hydroxylated monoclinic ZrO₂(1̄11) surface (4.5 bridging OH/nm²), surface O atom (bonded to 3 Zr, and to Hf of the adsorbate; 1.0 Å below the adsorbate-free surface's top heavy atom; one of 2 alike) beside the adsorbed product of the step O-H* + O-Hf(NEtMe)3* → (O)2Hf(NEtMe)2* + HNEtMe (earlier: Hf(NEtMe)4 binds at O-H and loses NEtMe as HNEtMe), surface concentration Γ = 0.75 nm⁻² / r2SCAN+rVV10 (remark: the product may have lower forms) / shortest bond length O-Zr 2.13 Å / longest bond length O-Zr 2.36 Å / bond length O-Hf (to the adsorbate) 2.46 Å